Calculated properties

Within optB88-vdW//r2SCAN+rVV10, the reaction O-H* + MoOF4 → O-MoOF3* + HF at a full inhibitor layer of aniline (bound by aniline + OH* → C6H6N* + H2O; 4.5 per nm²), less one molecule per cell, on amorphous Al2O3 with 7.2 OH per nm² (1.11 nm² cell) (remark: not checked against measurements; one patch of a glass that a learned potential made; other bonds change too; the slab has a lower form) is found to have a reaction energy (from the separated reactants to the separated products) of -0.41 eV.
The etch step (*Si)2(*SiF)SiF + HF(g) → (*Si)(*SiF)SiF2 + *SiH (HF breaking the Si-Si back bond; doped with As; As in place of a subsurface Si, two bonds from the site) on F/Si(100)-(2×1) with F-Si-Si-F dimers (supercell cross-section 1.18 nm²) was studied in HSE06-D3(BJ)//r2SCAN+rVV10 (remark: not checked against measurements; a state is metallic, and so sensitive to the k-mesh; for very heavy doping, and the dopant's effect is uncertain by about 0.1 eV; its electronic state is in doubt), where its reaction energy (from the separated reactants to the product) equals -0.51 eV.
The reaction N-H* + Ru(chd)(CO)3 → N-Ru(CO)3(chd·H)* (with further changes of bonds; Ru(chd)(CO)3 = tricarbonyl(1,3-cyclohexadiene)ruthenium) on AlN(0001) with 75% of the surface Al atoms bearing NH2 and 25% bearing NH3 (simulation cell cross-section 1.00 nm²) was studied in optB88-vdW//r2SCAN+rVV10 (remark: not checked against measurements; includes a surface proton's move; other bonds change too; the polar slab has an unscreened field), where its reaction energy (from the separated reactants to the adsorbed products) equals 1.28 eV.
Within rev-vdW-DF2//r2SCAN+rVV10, the reaction SiH4 → SiH3* + H* on bare Si0.5Ge0.5(100), with buckled dimers (p(2×2)) (1.22 nm² cell) (remark: not checked against measurements; one random arrangement of the alloy) is found to have a reaction energy (from the separated reactants to the adsorbed products) of -1.55 eV.
The etch step (*N)2(*NH)SiF + ClF3(g) → (*N)2SiF2 + *NH(ClF2) (ClF3 breaking the Si-N back bond (to *NH)) on β-Si3N4(0001) with 6.0 NH2 and 6.0 NH per nm² (1.50 nm² cell) was studied in HSE06-D3(BJ)//r2SCAN+rVV10 (remark: not checked against measurements; other bonds change too), where its reaction energy (from the separated reactants to the product, at the best site found) equals 1.55 eV.
Within rev-vdW-DF2//r2SCAN+rVV10, the reaction MoOCl4 → MoOCl3* + Cl* at a full inhibitor layer of butylphosphonic acid (bound by BuPO3H2 → PC4H10O3* + ½ H2; 5.4 per nm²) on clean W(110) (simulation cell cross-section 1.48 nm²) (remark: not checked against measurements; includes a rearrangement of the surface; the inhibitors move aside, over an unknown barrier) is found to have a reaction energy (from the separated reactants to the adsorbed products) of -0.98 eV.
The reaction Mo(CO)6 → Mo(CO)5* + CO on amorphous InGaZnO4 surface bearing 6.9 OH groups per nm² (simulation cell cross-section 1.16 nm²) was studied in optB88-vdW//r2SCAN+rVV10 (remark: not checked against measurements; one patch of a glass that a learned potential made; the slab has a lower form), where its reaction energy (from the separated reactants to the adsorbed products) equals -0.22 eV, its reaction energy (from the separated reactants to the separated products) equals -0.01 eV and its desorption energy of the gaseous product equals 0.22 eV.
Within RPBE//rev-vdW-DF2, SiH2OCH3* → CH3O* + SiH2* on the Si-terminated ZrSi2(021) surface (c < a < b) (remark: not checked against measurements) is found to have a reaction energy (each species adsorbed separately) of -0.37 eV.
The reaction [C4H10O3P]* + Ru(tmm)(CO)3 → [C4H10O3P]Ru(tmm)(CO)2* + CO (Ru(tmm)(CO)3 = tricarbonyl(trimethylenemethane)ruthenium) at a full inhibitor layer of butylphosphonic acid (bound by BuPO3H2 + OH* → PC4H10O3* + H2O; 3.3 per nm²), less one molecule per cell, on amorphous HfO2 surface bearing 6.7 OH groups per nm² (simulation cell cross-section 1.19 nm²) was studied in ωB97M-V//r2SCAN+rVV10 (remark: not checked against measurements; one patch of a glass that a learned potential made), where its reaction energy (from the separated reactants to the adsorbed products) equals 0.33 eV.
Within r2SCAN+rVV10//rev-vdW-DF2, TiF4_ads → TiF3_ads + F_ads on aluminum-terminated Al3Ti(110) (remark: this method puts whole depositions too far uphill; may include the slab's own magnetism) is found to have a reaction energy (each species adsorbed separately) of 0.80 eV.
Within optB88-vdW//rev-vdW-DF2, the conversion of adsorbed NH3 and adsorbed iodine into adsorbed NH2 and adsorbed HI on Ni/Si-terminated NiSi(111) (remark: not checked against measurements) is found to have a reaction energy (each species adsorbed separately) of 1.35 eV.
Within RPBE//rev-vdW-DF2, the reaction CH3CHC(C)O* → CH2CHC(C)O* + H* on Ru(10-15) (remark: not checked against measurements) is found to have a reaction energy (each species adsorbed separately) of -0.09 eV.
the reaction of Ni(tmeda)Cl2* with AlH2* to form Ni(tmeda)Cl* and AlH2Cl* on Al/Ni-terminated NiAl(110) (tmeda: tetramethylethylenediamine) was studied in RPBE//rev-vdW-DF2 (remark: this method puts whole depositions too far uphill), where its reaction energy (each species adsorbed separately) equals -1.24 eV.
the reaction CH3CH2CH2CH* → CH3CH2CH2C* + H* on Si-terminated NbSi2(10-12) was studied in RPBE//rev-vdW-DF2 (remark: not checked against measurements), where its reaction energy (each species adsorbed separately) equals -0.21 eV.
Within HSE06-D3(BJ)//r2SCAN+rVV10, the reaction O-H* + HfI4 → O-HfI3* + HI on Cu2O(100) with 5.6 bridging OH per 100 Å² (model for the native oxide on copper) (simulation cell cross-section 1.43 nm²) (remark: not checked against measurements) is found to have a reaction energy (from the separated reactants to the adsorbed products) of -1.26 eV, a reaction energy (from the separated reactants to the separated products) of -1.01 eV, a reaction energy (from the separated reactants to the separated products, with the surface annealed) of -1.45 eV and a desorption energy of the gaseous product of 0.25 eV.
the reaction HCOOH* → HCO* + OH* on Mo(110) precovered with 5.3 Cl per nm² (1.12 nm² cell) was studied in r2SCAN+rVV10//rev-vdW-DF2 (remark: not checked against measurements; the layer rearranges into a higher form than its reference, and a lower one may exist), where its reaction energy (each species adsorbed separately) equals -1.61 eV.
Within rev-vdW-DF2//r2SCAN+rVV10, the etch step (*O)3Si(CH3) + HCl(g) → (*O)2SiCl(CH3) + *OH (HCl breaking the Si-O back bond) on amorphous SiO2 with 4.1 Si-CH3 per nm² (at the Si that starts bonded to O at 1.61, O at 1.64, O at 1.66 and C at 1.84 Å, whose 1.66 Å bond breaks, 1.45 nm² cell) (remark: not checked against measurements; may include the release of crowding strain; one patch of a glass that a learned potential made; one site of one small amorphous model) is found to have a reaction energy (from the separated reactants to the product) of -1.04 eV.
The reaction O-H* + MoO2Cl2 → O-MoO2Cl* + HCl at a full inhibitor layer of (dimethylamino)trimethylsilane (bound by SiMe3(NMe2) + H* → SiC3H9* + C2H7N; 3.0 per nm²), less one molecule per cell, on monoclinic ZrO2(-111), hydroxylated (4.5 bridging OH per nm²) (simulation cell cross-section 1.33 nm²) was studied in rev-vdW-DF2//r2SCAN+rVV10 (remark: not checked against measurements), where its reaction energy (from the separated reactants to the separated products) equals -1.13 eV.
*SiHN(C(CH3)(NCH3))(CH3) → *Me-amd + *SiH on NiSi2(111) (Si-term.) (Me-amd: N,N'-dimethylacetamidinate) was studied in r2SCAN+rVV10//rev-vdW-DF2 (remark: not checked against measurements), where its reaction energy (each species adsorbed separately) equals 0.07 eV.
Within optB88-vdW//rev-vdW-DF2, C2H4* dissociation to 2 CH2* on Ir(111) (remark: not checked against measurements) is found to have a reaction energy (each species adsorbed separately) of 0.41 eV.
Within rev-vdW-DF2, the reaction Al(CH3CH(CH2)CH3)3I* + TiI3* → Al(CH3CH(CH2)CH3)2I* + Ti(CH3CH(CH2)CH3)I3* on Al-terminated γ-TiAl(110) (remark: this method puts whole depositions too far uphill) is found to have a reaction energy (each species adsorbed separately) of -0.32 eV.
Within r2SCAN+rVV10//rev-vdW-DF2, the elementary step Hf(NH2)Br* → Hf(NH2)* + Br* at the Hf/N-terminated (100) surface of HfN (remark: this method puts whole depositions too far uphill; the program warned about an electronic state) is found to have a reaction energy (each species adsorbed separately) of 0.86 eV.
H2O2* dissociation to 2 OH* on Ni(111) was studied in r2SCAN+rVV10//rev-vdW-DF2 (remark: not checked against measurements), where its reaction energy (each species adsorbed separately) equals -4.35 eV.
Within r2SCAN+rVV10, the reaction Mo(MeCp)(CO)2(NO) → Mo(MeCp)(CO)2* + NO* (Mo(MeCp)(CO)2(NO) = dicarbonyl(methylcyclopentadienyl)(nitrosyl)molybdenum) on clean Co(0001) (simulation cell cross-section 0.84 nm²) (remark: not checked against measurements; other bonds change too) is found to have a reaction energy (from the separated reactants to the adsorbed products) of -3.21 eV.